{"formula": "Zn4TeSe3", "sg": "R3m", "xc": "LAK", "remark": "doubtful: it includes the strain energy of another functional's geometry", "formation energy per atom [eV per atom]": -0.79}
{"formula": "Sc2In2BN5", "sg": "R3m", "xc": "revPBE", "remark": "doubtful: it includes the strain energy of another functional's geometry", "formation energy per atom [eV per atom]": -0.27}
{"formula": "La2ZnSnO6", "sg": "R-3, No. 148", "xc": "SevenNet-l3i5 (machine-learned potential)", "formation energy per atom [eV per atom]": -2.49}
{"formula": "Ca6P3Br2Cl", "sg": "P31m, No. 157", "xc": "PBE+D3(BJ)", "formation energy per atom [eV per atom]": -1.67}
{"formula": "Li5TiNAs2", "sg": "P4/mmm, No. 123", "xc": "r2SCAN", "remark": "doubtful: it includes the strain energy of another functional's geometry", "formation energy per atom [eV per atom]": -0.84}
{"formula": "rhombohedral BiAlO3", "sg": "R3c", "xc": "PBE", "formation energy per atom [eV per atom]": -2.05}
{"formula": "HfPd4Te5Se5", "sg": "P3m1", "xc": "LDA", "remark": "doubtful: it includes the strain energy of another functional's geometry", "formation energy per atom [eV per atom]": -0.39}
{"formula": "Mg2Sb2Te5", "sg": "P-3m1, No. 164", "xc": "PET-OMat-S (machine-learned potential)", "remark": "doubtful: it includes the strain energy of another functional's geometry", "formation energy per atom [eV per atom]": -0.42}